Calculations on an O atom (bonded to 3 In; 2.93 Å from the defect) at an O vacancy holding one H (charge -1; as H on metal; the missing O was bonded to 1 In, 1 Ga and 1 Zn; nearest metals Ga at 1.4 Å, In at 1.7 Å, Zn at 2.2 Å, Zn at 3.3 Å and In at 3.5 Å) in am-InGaZnO4 with r²SCAN (remark: not checked against measurements; a learned potential made the glass; metals trap two of the electrons, and in HSE06 such forms are almost never as stable as charge +1; without the cell's charged background, about 0.2 eV higher per unit of positive charge; with the core hole its sign may differ) yield an initial-state O 1s binding-energy shift (relative to its element's mean in the defect-free film) of -0.36 eV and an initial-state O 1s binding-energy shift (relative to the same atom without the defect) of 0.03 eV.